Relaxed structures from a DFT study of the reaction O-Zr(MeCp)2(OMe)* + H2O → O-Zr(MeCp)2(OH)* + MeOH (co-reactant's ligand exchange; following O-H* + Zr(MeCp)2Me(OMe) → O-Zr(MeCp)2(OMe)* + CH4; the grafted Zr is bonded to one O of the surface) on α-cristobalite SiO2(101) with 4.9 single silanols per nm²

They can include metastable forms, forms that only their symmetry keeps from distorting, and reference structures, such as a clean host or a free molecule. Many lattices were held, and may come from another functional. Learned potentials proposed many of the starting structures, and made any amorphous part.

A slab (13 C, 32 H, 65 O, 32 Si and 1 Zr atoms), relaxed in r2SCAN+rVV10 with the first 40 atoms held:
143
Lattice="12.8567 0 0 -2.0524 12.6918 0 0 0 25" pbc="T T F"
H 7.08 2.814 6
H 3.353 5.987 6
H -0.375 9.16 6
H 8.755 12.333 6
H 1.73 0.184 6.474
H 10.859 3.357 6.474
H 7.132 6.53 6.474
H 3.405 9.703 6.474
O 5.86 1.102 7.332
O 2.133 4.275 7.332
O 11.262 7.448 7.332
O 7.535 10.621 7.332
Si 6.589 2.542 7.355
Si 2.862 5.715 7.355
Si -0.866 8.888 7.355
Si 8.264 12.061 7.355
Si 2.254 0.295 7.843
O 9.267 0.518 7.774
Si 11.383 3.467 7.843
O 5.539 3.691 7.774
Si 7.656 6.64 7.843
O 1.812 6.864 7.774
Si 3.929 9.813 7.843
O 10.941 10.037 7.774
O 0 2.816 7.898
O 9.129 5.989 7.898
O 5.402 9.162 7.898
O 1.675 12.335 7.898
Si 5.232 0.017 8.345
O 2.383 1.84 8.29
Si 1.505 3.19 8.345
O 11.512 5.013 8.29
Si 10.634 6.363 8.345
O 7.785 8.186 8.29
Si 6.907 9.536 8.345
O 4.058 11.358 8.29
O 7.806 2.577 8.414
O 4.078 5.75 8.414
O 0.351 8.923 8.414
O 9.481 12.096 8.414
Si 5.379 4.893 8.849
Si 9.108 1.72 8.855
O 10.408 2.677 8.866
O 6.681 5.85 8.865
Si 1.651 8.062 8.851
O 2.952 9.021 8.866
Si 10.78 11.238 8.854
O -0.773 12.193 8.867
O 5.198 0.658 9.834
O 1.53 3.854 9.808
O 10.663 7.005 9.825
O 6.933 10.18 9.823
O 5.197 4.308 10.342
O 1.462 7.453 10.337
O 8.933 1.151 10.361
O 10.577 10.665 10.352
O 0.097 2.158 11.204
Si 0.856 3.594 11.242
O 9.182 5.349 11.222
O 5.425 8.547 11.222
Si 4.558 0.446 11.305
Si 9.98 6.76 11.259
Si 6.241 9.947 11.256
O 1.733 11.711 11.311
O -0.201 4.779 11.558
O 8.965 7.972 11.585
O 5.246 11.173 11.582
O 3.549 1.643 11.698
Si 9.4 1.372 11.898
Si 5.655 4.549 11.875
Si 1.922 7.676 11.874
Si 11.051 10.865 11.889
O -0.342 10.236 12.13
O 10.879 0.786 12.169
O 7.124 3.937 12.157
O 5.793 6.126 12.21
O 3.395 7.075 12.153
O 2.037 9.247 12.209
O 9.501 2.94 12.273
O -1.678 12.43 12.271
O 5.762 0.468 12.39
Si 12.439 1.14 12.364
O 2.004 3.66 12.366
Si 8.671 4.319 12.372
O 11.127 6.76 12.403
Si 4.939 7.488 12.357
O 7.393 9.941 12.393
Si 1.204 10.619 12.391
Si -0.402 5.887 12.725
Si 8.722 9.085 12.739
Si 5.018 12.283 12.743
O 8.35 0.582 12.845
Si 3.312 2.8 12.828
O 4.593 3.804 12.829
O 0.867 6.886 12.819
O 9.986 10.09 12.835
O -0.133 1.86 13.806
O 8.919 5.019 13.829
O 5.18 8.159 13.826
O 1.384 11.186 13.898
H 0.805 1.87 14.071
H 9.836 4.987 14.141
O -0.716 5.125 14.136
H 6.1 8.161 14.133
O 8.37 8.342 14.148
H -0.422 4.206 14.194
H 2.275 11.428 14.182
O 4.69 11.545 14.157
O 2.978 2.219 14.273
H 8.724 7.452 14.276
H 4.979 10.63 14.258
H 3.277 5.174 14.684
H 6.09 5.608 14.785
H 6.351 3.869 14.853
H 0 12.328 15.346
H 7.234 1.514 15.385
C 6.114 4.748 15.458
C 3.519 4.857 15.691
O 5.312 1.622 16.095
H 0.377 1.555 16.24
C 4.819 4.608 16.186
H 6.939 4.894 16.158
C 2.134 0.173 16.281
C 6.684 1.527 16.334
Zr 3.517 2.342 16.26
H 2.877 11.856 16.343
C 1.268 1.202 16.741
C 2.582 4.634 16.732
H 1.51 4.768 16.661
H 6.92 0.602 16.874
H 7.043 2.38 16.927
H 1.799 10.654 17.065
C 2.201 11.664 17.181
C 1.097 12.668 17.242
C 4.677 4.223 17.545
C 3.309 4.261 17.889
C 1.752 1.652 17.983
H 2.799 11.69 18.094
H 5.493 3.962 18.209
C 2.933 0.922 18.279
H 1.299 2.415 18.598
H 2.898 4.052 18.865
H 3.547 1.032 19.165

A slab (13 C, 32 H, 65 O, 32 Si and 1 Zr atoms), relaxed in r2SCAN+rVV10 with the first 40 atoms held:
143
Lattice="12.8567 0 0 -2.0524 12.6918 0 0 0 25" pbc="T T F"
H 7.08 2.814 6
H 3.353 5.987 6
H -0.375 9.16 6
H 8.755 12.333 6
H 1.73 0.184 6.474
H 10.859 3.357 6.474
H 7.132 6.53 6.474
H 3.405 9.703 6.474
O 5.86 1.102 7.332
O 2.133 4.275 7.332
O 11.262 7.448 7.332
O 7.535 10.621 7.332
Si 6.589 2.542 7.355
Si 2.862 5.715 7.355
Si -0.866 8.888 7.355
Si 8.264 12.061 7.355
Si 2.254 0.295 7.843
O 9.267 0.518 7.774
Si 11.383 3.467 7.843
O 5.539 3.691 7.774
Si 7.656 6.64 7.843
O 1.812 6.864 7.774
Si 3.929 9.813 7.843
O 10.941 10.037 7.774
O 0 2.816 7.898
O 9.129 5.989 7.898
O 5.402 9.162 7.898
O 1.675 12.335 7.898
Si 5.232 0.017 8.345
O 2.383 1.84 8.29
Si 1.505 3.19 8.345
O 11.512 5.013 8.29
Si 10.634 6.363 8.345
O 7.785 8.186 8.29
Si 6.907 9.536 8.345
O 4.058 11.358 8.29
O 7.806 2.577 8.414
O 4.078 5.75 8.414
O 0.351 8.923 8.414
O 9.481 12.096 8.414
Si 9.108 1.721 8.848
Si 5.378 4.889 8.85
O 10.408 2.679 8.864
O 6.679 5.848 8.866
Si 1.652 8.066 8.856
O 2.955 9.02 8.866
Si 10.78 11.239 8.852
O -0.774 12.193 8.866
O 5.274 0.665 9.819
O 1.524 3.828 9.826
O 10.662 7.005 9.823
O 6.883 10.168 9.835
O 8.935 1.143 10.344
O 5.181 4.277 10.332
O 1.462 7.501 10.36
O 10.571 10.669 10.351
Si 4.577 0.406 11.245
O 0.02 2.187 11.229
O 9.131 5.387 11.219
O 1.728 11.682 11.169
Si 0.834 3.59 11.259
Si 9.959 6.78 11.251
O 5.439 8.552 11.318
Si 6.226 9.97 11.3
O 3.54 1.613 11.55
O -0.166 4.815 11.584
O 8.965 8.01 11.565
O 5.234 11.188 11.66
Si 9.365 1.399 11.882
Si 5.633 4.511 11.869
Si 1.912 7.718 11.904
Si 11.04 10.891 11.886
O -0.342 10.289 12.126
O 10.826 0.781 12.202
O 9.511 2.976 12.213
O 7.106 3.915 12.155
O 5.744 6.083 12.195
O 3.373 7.1 12.183
O 2.023 9.287 12.278
Si 1.205 10.676 12.333
O -1.707 12.46 12.256
O 5.685 0.413 12.415
Si 12.382 1.151 12.383
O 1.987 3.582 12.397
Si 8.649 4.331 12.358
O 11.103 6.77 12.397
Si 4.93 7.461 12.41
O 7.42 9.987 12.398
Si 3.317 2.714 12.718
Si -0.417 5.924 12.74
Si 8.73 9.108 12.735
O 8.274 0.677 12.817
O 4.576 3.728 12.817
O 0.837 6.942 12.837
O 10 10.105 12.846
Si 4.991 12.299 12.833
O -0.189 1.843 13.835
O 8.885 5.013 13.824
O 1.429 11.435 13.766
O 5.168 8.012 13.916
H 0.732 1.795 14.137
O 2.998 1.946 14.124
O 8.392 8.345 14.137
H 2.337 11.39 14.103
H 3.29 1.024 14.167
H 9.794 4.964 14.156
O -0.755 5.178 14.15
H 8.7 7.434 14.231
H 6.082 8.212 14.161
H -0.389 4.294 14.278
O 4.783 11.639 14.269
H 7.814 12.111 14.321
H 3.36 9.587 14.795
H 9.286 2.209 14.858
H 6.312 3.155 14.882
C 7.634 12.12 15.387
H 10.893 2.195 15.594
H 1.827 9.387 15.659
C 9.833 1.994 15.778
C 2.91 9.457 15.784
O 6.876 1.444 15.853
C 6.234 2.682 15.868
H 7.397 9.948 15.852
H 5.167 2.575 16.11
H 1.931 12.254 16.104
C 9.638 0.578 16.204
H 3.278 8.503 16.165
C 7.404 10.974 16.197
Zr 5.198 12.271 16.194
H 9.473 2.684 16.544
H 6.698 3.35 16.605
C 3.266 10.569 16.715
C 2.709 11.876 16.754
C 9.342 0.14 17.521
C 7.212 11.416 17.52
C 4.224 10.498 17.75
C 3.287 12.581 17.836
H 4.819 9.625 17.984
H 5.117 0.909 18.118
H 9.228 0.787 18.383
H 7.021 10.79 18.379
C 4.234 11.737 18.45
H 4.846 11.982 19.306

A slab (13 C, 32 H, 65 O, 32 Si and 1 Zr atoms), relaxed in r2SCAN+rVV10 with the first 40 atoms held:
143
Lattice="12.8567 0 0 -2.0524 12.6918 0 0 0 25" pbc="T T F"
H 7.08 2.814 6
H 3.353 5.987 6
H -0.375 9.16 6
H 8.755 12.333 6
H 1.73 0.184 6.474
H 10.859 3.357 6.474
H 7.132 6.53 6.474
H 3.405 9.703 6.474
O 5.86 1.102 7.332
O 2.133 4.275 7.332
O 11.262 7.448 7.332
O 7.535 10.621 7.332
Si 6.589 2.542 7.355
Si 2.862 5.715 7.355
Si -0.866 8.888 7.355
Si 8.264 12.061 7.355
Si 2.254 0.295 7.843
O 9.267 0.518 7.774
Si 11.383 3.467 7.843
O 5.539 3.691 7.774
Si 7.656 6.64 7.843
O 1.812 6.864 7.774
Si 3.929 9.813 7.843
O 10.941 10.037 7.774
O 0 2.816 7.898
O 9.129 5.989 7.898
O 5.402 9.162 7.898
O 1.675 12.335 7.898
Si 5.232 0.017 8.345
O 2.383 1.84 8.29
Si 1.505 3.19 8.345
O 11.512 5.013 8.29
Si 10.634 6.363 8.345
O 7.785 8.186 8.29
Si 6.907 9.536 8.345
O 4.058 11.358 8.29
O 7.806 2.577 8.414
O 4.078 5.75 8.414
O 0.351 8.923 8.414
O 9.481 12.096 8.414
Si 9.109 1.722 8.847
Si 10.774 11.238 8.848
O 10.408 2.681 8.863
Si 5.378 4.89 8.851
O 6.679 5.847 8.866
Si 1.651 8.066 8.857
O 2.955 9.02 8.867
O -0.773 12.187 8.868
O 5.285 0.631 9.837
O 1.534 3.83 9.824
O 10.674 7.004 9.822
O 6.889 10.163 9.837
O 8.947 1.147 10.343
O 5.183 4.282 10.336
O 10.511 10.668 10.336
O 1.459 7.516 10.368
O 0.085 2.136 11.214
O 9.155 5.361 11.203
Si 9.976 6.756 11.248
O 1.745 11.667 11.226
Si 4.619 0.377 11.281
Si 0.862 3.559 11.26
O 5.454 8.539 11.318
Si 6.245 9.956 11.305
O 3.588 1.592 11.575
O -0.164 4.76 11.598
O 8.972 7.976 11.568
O 5.26 11.172 11.678
Si 9.401 1.394 11.876
Si 5.65 4.507 11.87
Si 1.912 7.697 11.915
Si 11.033 10.847 11.855
O -0.351 10.204 11.975
O 7.125 3.904 12.136
O 10.865 0.771 12.172
O 9.542 2.968 12.225
O 5.759 6.076 12.208
O 3.382 7.089 12.167
Si 1.161 10.636 12.328
O -1.68 12.406 12.261
Si 12.427 1.112 12.37
O 2.018 3.565 12.392
Si 8.667 4.317 12.35
O 11.121 6.738 12.393
Si 4.936 7.452 12.409
O 2.002 9.257 12.351
O 7.441 9.959 12.401
O 5.729 0.384 12.45
Si 3.348 2.702 12.728
Si -0.409 5.88 12.744
Si 8.745 9.071 12.739
O 8.321 0.672 12.815
O 4.6 3.723 12.826
O 0.853 6.889 12.839
O 10.021 10.061 12.845
Si 5.049 12.284 12.859
O -0.151 1.809 13.82
O 8.89 5.018 13.811
O 1.249 11.411 13.765
O 5.148 8.01 13.917
H 0.769 1.767 14.126
O 3.025 1.938 14.136
O 8.416 8.302 14.139
H 3.312 1.014 14.172
H 9.794 4.962 14.156
O -0.752 5.143 14.158
H 8.676 7.373 14.201
H 6.055 8.231 14.169
H -0.414 4.246 14.275
O 4.948 11.636 14.307
H 7.999 12.111 14.327
H 1.648 10.909 14.484
H 6.263 2.772 14.591
H 3.292 9.811 14.736
H 9.855 2.119 14.836
C 7.831 12.084 15.395
C 6.325 2.55 15.663
H 1.909 9.407 15.804
C 2.991 9.586 15.765
H 7.53 9.904 15.785
O 7.18 1.466 15.873
C 10.116 1.935 15.88
H 11.173 2.186 16.006
H 5.307 2.345 16.023
H 3.478 8.643 16.017
H 2.191 12.445 16.051
H 6.706 3.444 16.174
C 7.567 10.917 16.164
Zr 5.401 12.264 16.205
C 9.872 0.512 16.254
H 9.519 2.608 16.498
C 3.389 10.672 16.709
C 2.902 12.006 16.739
C 7.386 11.317 17.502
C 9.562 0.038 17.555
C 4.32 10.546 17.761
C 3.496 12.676 17.834
H 4.864 9.642 18.002
H 5.384 1.017 18.109
H 7.177 10.667 18.34
H 9.465 0.656 18.438
C 4.387 11.782 18.461
H 5 11.993 19.326

A slab (13 C, 32 H, 65 O, 32 Si and 1 Zr atoms), relaxed in r2SCAN+rVV10 with the first 40 atoms held:
143
Lattice="12.8567 0 0 -2.0524 12.6918 0 0 0 25" pbc="T T F"
H 7.08 2.814 6
H 3.353 5.987 6
H -0.375 9.16 6
H 8.755 12.333 6
H 1.73 0.184 6.474
H 10.859 3.357 6.474
H 7.132 6.53 6.474
H 3.405 9.703 6.474
O 5.86 1.102 7.332
O 2.133 4.275 7.332
O 11.262 7.448 7.332
O 7.535 10.621 7.332
Si 6.589 2.542 7.355
Si 2.862 5.715 7.355
Si -0.866 8.888 7.355
Si 8.264 12.061 7.355
Si 2.254 0.294 7.843
O 9.266 0.518 7.774
Si 11.383 3.467 7.843
O 5.539 3.691 7.774
Si 7.656 6.64 7.843
O 1.812 6.864 7.774
Si 3.929 9.813 7.843
O 10.942 10.037 7.774
O 0 2.816 7.898
O 9.129 5.989 7.898
O 5.402 9.162 7.898
O 1.675 12.335 7.898
Si 5.232 0.017 8.345
O 2.383 1.84 8.29
Si 1.505 3.19 8.345
O 11.512 5.013 8.29
Si 10.634 6.363 8.345
O 7.785 8.186 8.29
Si 6.907 9.536 8.345
O 4.058 11.358 8.29
O 7.806 2.577 8.414
O 4.078 5.75 8.414
O 0.351 8.923 8.414
O 9.48 12.096 8.414
Si 9.11 1.722 8.846
Si 5.379 4.89 8.848
Si 10.775 11.237 8.85
O 10.409 2.681 8.865
O 6.679 5.849 8.866
Si 1.652 8.066 8.859
O 2.954 9.022 8.866
O -0.773 12.187 8.869
O 5.251 0.64 9.83
O 1.545 3.832 9.825
O 10.675 7.014 9.818
O 6.878 10.183 9.831
O 8.952 1.148 10.346
O 5.201 4.268 10.33
O 10.517 10.657 10.334
O 1.478 7.5 10.365
O 0.136 2.133 11.236
O 9.194 5.352 11.199
Si 4.615 0.418 11.292
Si 0.891 3.567 11.27
Si 9.995 6.76 11.251
O 5.455 8.556 11.306
Si 6.25 9.969 11.305
O 1.803 11.684 11.341
O 3.587 1.629 11.6
O -0.148 4.757 11.608
O 8.977 7.963 11.589
O 5.26 11.177 11.714
Si 11.068 10.826 11.846
Si 9.452 1.385 11.866
Si 5.693 4.509 11.852
Si 1.942 7.699 11.909
O -0.321 10.174 11.944
O 10.914 0.759 12.139
O 7.165 3.899 12.127
O 9.58 2.957 12.229
O 5.807 6.084 12.157
O 3.412 7.082 12.169
O -1.639 12.385 12.244
Si 8.709 4.31 12.346
O 2.043 9.255 12.324
O 5.79 0.505 12.397
Si 12.473 1.088 12.369
O 2.045 3.596 12.407
O 11.148 6.75 12.387
Si 4.968 7.446 12.387
O 7.459 9.973 12.382
Si 1.168 10.618 12.392
Si -0.383 5.891 12.743
Si 8.755 9.083 12.738
O 8.395 0.649 12.826
Si 3.378 2.744 12.757
O 4.655 3.742 12.833
O 0.885 6.888 12.837
O 10.049 10.05 12.841
Si 5.059 12.347 12.828
O -0.131 1.755 13.839
O 8.927 5.005 13.808
O 5.238 7.979 13.897
O 1.066 11.232 13.876
H 0.789 1.722 14.144
H 6.174 8.065 14.132
O 8.391 8.344 14.149
O 3.059 2.057 14.19
H 9.833 4.959 14.15
O -0.737 5.171 14.165
H -0.36 4.295 14.311
H 8.735 7.451 14.271
O 4.821 11.798 14.308
H 6.905 2.379 14.38
H 1.76 11.723 14.352
H 3.696 1.447 14.616
H 3.034 9.19 14.826
H 9.083 1.043 15.235
C 7.106 2.071 15.399
H 4.795 3.513 15.51
H 5.607 9.554 15.727
O 4.398 0.103 15.764
C 8.263 1.38 15.854
C 2.713 9.209 15.869
H 1.703 9.62 15.911
H 2.394 0.516 16.055
H 2.666 8.169 16.209
Zr 4.332 12.417 16.155
C 6.272 2.33 16.509
C 5.026 3.149 16.511
C 5.075 10.014 16.545
C 1.168 12.686 16.548
C 3.672 9.981 16.712
H 0.874 11.638 16.672
H 4.158 2.595 16.875
C 8.13 1.186 17.242
H 5.156 4.018 17.163
H 3.363 0.439 17.541
C 6.881 1.736 17.642
C 5.64 10.813 17.564
H 6.694 11.012 17.699
H 8.846 0.704 17.89
C 3.375 10.766 17.861
H 2.388 10.933 18.269
C 4.582 11.273 18.39
H 6.494 1.769 18.653
H 4.681 11.899 19.266

A slab (13 C, 32 H, 65 O, 32 Si and 1 Zr atoms), relaxed in r2SCAN+rVV10 with the first 40 atoms held:
143
Lattice="12.8567 0 0 -2.0524 12.6918 0 0 0 27.5" pbc="T T F"
H 7.08 2.814 6
H 3.353 5.987 6
H -0.375 9.16 6
H 8.755 12.333 6
H 1.73 0.184 6.474
H 10.859 3.357 6.474
H 7.132 6.53 6.474
H 3.405 9.703 6.474
O 5.86 1.102 7.332
O 2.133 4.275 7.332
O 11.262 7.448 7.332
O 7.535 10.621 7.332
Si 6.589 2.542 7.355
Si 2.862 5.715 7.355
Si -0.866 8.888 7.355
Si 8.264 12.061 7.355
Si 2.254 0.294 7.843
O 9.266 0.518 7.774
Si 11.383 3.467 7.843
O 5.539 3.691 7.774
Si 7.656 6.64 7.843
O 1.812 6.864 7.774
Si 3.929 9.813 7.843
O 10.942 10.037 7.774
O 0 2.816 7.898
O 9.129 5.989 7.898
O 5.402 9.162 7.898
O 1.675 12.335 7.898
Si 5.232 0.017 8.345
O 2.383 1.84 8.29
Si 1.505 3.19 8.345
O 11.512 5.013 8.29
Si 10.634 6.363 8.345
O 7.785 8.186 8.29
Si 6.907 9.536 8.345
O 4.058 11.358 8.29
O 7.806 2.577 8.414
O 4.078 5.75 8.414
O 0.351 8.923 8.414
O 9.48 12.096 8.414
Si 9.11 1.722 8.847
Si 5.379 4.89 8.848
Si 10.775 11.237 8.85
O 10.409 2.68 8.864
O 6.679 5.849 8.866
Si 1.652 8.066 8.859
O 2.955 9.022 8.866
O -0.773 12.187 8.869
O 5.251 0.641 9.829
O 1.544 3.832 9.825
O 10.677 7.014 9.819
O 6.879 10.183 9.831
O 8.952 1.148 10.346
O 5.199 4.269 10.33
O 10.515 10.657 10.333
O 1.479 7.499 10.365
O 0.139 2.133 11.24
O 9.198 5.352 11.202
Si 4.616 0.418 11.291
Si 0.893 3.567 11.271
Si 9.999 6.76 11.253
O 5.461 8.555 11.308
Si 6.254 9.97 11.306
O 1.805 11.683 11.339
O 3.586 1.628 11.599
O -0.145 4.757 11.61
O 8.982 7.962 11.593
O 5.263 11.177 11.715
Si 11.07 10.825 11.844
Si 9.454 1.386 11.865
Si 5.694 4.508 11.852
Si 1.944 7.699 11.908
O -0.319 10.172 11.936
O 10.915 0.758 12.137
O 7.167 3.898 12.121
O 9.582 2.956 12.23
O 5.809 6.083 12.161
O 3.415 7.083 12.166
O -1.636 12.384 12.242
Si 8.71 4.309 12.346
O 2.045 9.256 12.322
O 5.792 0.506 12.394
Si 12.474 1.086 12.37
O 2.049 3.598 12.405
O 11.153 6.75 12.389
Si 4.971 7.446 12.388
O 7.464 9.975 12.383
Si 1.169 10.617 12.388
Si -0.379 5.891 12.745
Si 8.759 9.084 12.741
O 8.396 0.649 12.826
Si 3.379 2.742 12.756
O 4.658 3.739 12.833
O 0.889 6.888 12.838
O 10.054 10.05 12.844
Si 5.061 12.348 12.827
O -0.131 1.75 13.842
O 8.923 5.003 13.81
O 5.237 7.981 13.899
O 1.063 11.229 13.873
H 0.79 1.717 14.145
H 6.173 8.067 14.136
O 3.057 2.054 14.188
H 9.827 4.954 14.156
O -0.732 5.172 14.168
O 8.392 8.347 14.153
H -0.355 4.296 14.316
H 8.737 7.454 14.277
H 1.757 11.72 14.35
O 4.82 11.801 14.308
H 6.888 2.382 14.367
H 3.693 1.443 14.615
H 3.041 9.189 14.838
H 9.07 1.055 15.228
C 7.09 2.077 15.387
H 4.778 3.518 15.497
H 5.613 9.567 15.733
O 4.392 0.1 15.76
C 8.25 1.393 15.846
C 2.72 9.212 15.88
H 1.709 9.621 15.92
H 2.385 0.501 16.043
H 2.673 8.173 16.224
Zr 4.328 12.423 16.153
C 6.255 2.337 16.496
C 5.008 3.152 16.497
C 1.16 12.679 16.541
C 5.081 10.026 16.552
C 3.678 9.989 16.72
H 0.872 11.629 16.668
H 4.14 2.597 16.86
C 8.117 1.203 17.234
H 5.137 4.021 17.151
H 3.35 0.435 17.533
C 6.866 1.748 17.631
C 5.645 10.83 17.567
H 6.698 11.034 17.699
H 8.835 0.724 17.884
C 3.38 10.777 17.867
H 2.392 10.944 18.274
C 4.585 11.29 18.392
H 6.477 1.783 18.641
H 4.684 11.92 19.265

A slab (13 C, 34 H, 66 O, 32 Si and 1 Zr atoms), relaxed in r2SCAN+rVV10 with the first 40 atoms held:
146
Lattice="12.8567 0 0 -2.0524 12.6918 0 0 0 27.5" pbc="T T F"
H 7.08 2.814 6
H 3.353 5.987 6
H -0.375 9.16 6
H 8.755 12.333 6
H 1.73 0.184 6.474
H 10.859 3.357 6.474
H 7.132 6.53 6.474
H 3.405 9.703 6.474
O 5.86 1.102 7.332
O 2.133 4.275 7.332
O 11.262 7.448 7.332
O 7.535 10.621 7.332
Si 6.589 2.542 7.355
Si 2.862 5.715 7.355
Si -0.866 8.888 7.355
Si 8.264 12.061 7.355
Si 2.254 0.294 7.843
O 9.266 0.518 7.774
Si 11.383 3.467 7.843
O 5.539 3.691 7.774
Si 7.656 6.64 7.843
O 1.812 6.864 7.774
Si 3.929 9.813 7.843
O 10.942 10.037 7.774
O 0 2.816 7.898
O 9.129 5.989 7.898
O 5.402 9.162 7.898
O 1.675 12.335 7.898
Si 5.232 0.017 8.345
O 2.383 1.84 8.29
Si 1.505 3.19 8.345
O 11.512 5.013 8.29
Si 10.634 6.363 8.345
O 7.785 8.186 8.29
Si 6.907 9.536 8.345
O 4.058 11.358 8.29
O 7.806 2.577 8.414
O 4.078 5.75 8.414
O 0.351 8.923 8.414
O 9.48 12.096 8.414
Si 9.102 1.721 8.848
Si 5.374 4.888 8.845
O 10.41 2.672 8.869
O 6.68 5.842 8.869
Si 1.654 8.069 8.855
O 2.957 9.021 8.865
Si 10.778 11.24 8.857
O -0.773 12.192 8.867
O 5.274 0.642 9.831
O 1.529 3.823 9.825
O 10.705 6.969 9.839
O 6.927 10.168 9.833
O 8.861 1.172 10.344
O 5.14 4.268 10.317
O 1.483 7.528 10.371
O 10.565 10.69 10.363
Si 4.64 0.385 11.291
O 0.121 2.159 11.309
Si 0.904 3.574 11.285
O 9.226 5.312 11.25
Si 10.042 6.711 11.281
O 5.528 8.495 11.277
Si 6.297 9.922 11.298
O 1.788 11.669 11.262
O 3.607 1.59 11.614
O -0.121 4.78 11.619
O 9.033 7.93 11.585
O 5.292 11.121 11.672
Si 5.683 4.46 11.825
Si 9.403 1.337 11.856
Si 1.984 7.73 11.9
Si 11.08 10.862 11.891
O 10.873 0.687 11.958
O 7.151 3.801 11.974
O -0.297 10.242 12.044
O 3.448 7.092 12.133
O 5.835 6.029 12.165
O 9.549 2.894 12.306
Si 8.663 4.245 12.324
O 2.077 9.28 12.348
O -1.682 12.413 12.345
O 5.801 0.393 12.413
Si 12.378 1.095 12.382
O 2.091 3.616 12.378
O 11.176 6.691 12.439
Si 5.013 7.405 12.362
O 7.487 9.913 12.399
Si 1.225 10.657 12.4
Si 8.802 9.04 12.739
Si 3.391 2.722 12.754
O 4.669 3.715 12.84
Si -0.307 5.902 12.77
O 0.935 6.933 12.847
Si 5.079 12.243 12.834
O 8.389 0.584 12.852
O 10.071 10.034 12.852
O 8.777 5.01 13.766
O 1.306 11.416 13.829
O 12.469 1.699 13.886
O 5.253 7.949 13.874
H 12.351 2.648 14.01
H 6.18 8.048 14.138
O 8.472 8.275 14.143
H 2.914 1.098 14.195
O 3.158 2.033 14.198
O -0.454 5.148 14.211
H 8.819 7.378 14.234
O 4.928 11.58 14.273
H 8.693 4.481 14.563
H 1.896 11.15 14.57
H 5.276 1.371 14.774
H 0.266 5.292 14.831
H 3.149 8.882 14.885
H 6.98 9.902 15.171
H 1.458 9.097 15.407
H 7.848 1.623 15.477
C 2.507 9.208 15.709
C 5.68 1.185 15.756
O 2.753 10.574 16.045
C 7.037 1.337 16.136
C 6.552 10.024 16.154
Zr 4.554 11.553 16.245
H 1.042 12.537 16.234
H 5.056 8.385 16.261
H 2.678 8.559 16.573
C 5.525 9.242 16.723
H 2.954 1.511 16.788
C 4.942 0.754 16.882
H 7.603 11.838 16.902
C 3.465 0.562 16.973
C 6.864 11.063 17.057
C 7.15 0.987 17.497
H 1.708 10.531 17.608
C 5.865 0.592 17.95
H 3.186 0.197 17.963
C 5.212 9.77 18.008
H 8.057 1.006 18.084
C 6.043 10.892 18.206
H 0.339 10.441 18.286
O 1.274 10.293 18.449
H 3.367 8.781 18.557
H 5.608 0.261 18.949
C 4.264 9.202 19.012
H 6.046 11.51 19.093
H 4.756 8.401 19.575
H 3.934 9.959 19.727
